Calculated properties

Calculations on hexagonal AlAsNP [P-6m2] with PBEsol yield a density of states within about 0.2 eV of the Fermi energy of 0.644 states/eV per atom and an average band velocity magnitude at EF of 4.033 10⁵ m/s. With rSCAN, we obtain for HfTiSi2 [Pmn21] a density of states within about 0.2 eV of the Fermi energy of 0.257 states/eV per atom.